First-principles data

Calculations on Sr6AsP2At3 [C2/m] with GGA-PBEsol yield a polycrystalline longitudinal sound velocity of 3.268 km s⁻¹, a S-wave velocity of the polycrystalline material of 1.889 km s⁻¹ and an elastic Debye temperature θD of 190.8 K.

With r2SCAN+D3(BJ)-ATM+SOC, we obtain for a sheet of In6TeS2Se3 (remark: doubtful) a CBM depth below vacuum of 4.16 eV.

Calculations on the (010) face of TaNb2Mo3 [Cmmm] (6.9 Å film) with r2SCAN+rVV10 yield an electronic density of states near the Fermi level (within about 0.2 eV) of 0.930 states/eV per atom.

With TASK, we obtain for GdPdIn [P31m] an electronic density of states near the Fermi level (within about 0.4 eV) of 0.469 states/eV per atom, a spin polarisation of the electronic states near the Fermi level of -4.31 % and a maximum spin magnetic moment on a single atom of 6.906 μ_B.